- CaPtBi [F-43m, cubic]: r2SCAN+rVV10 net magnetic moment μ 0.00 μB per atom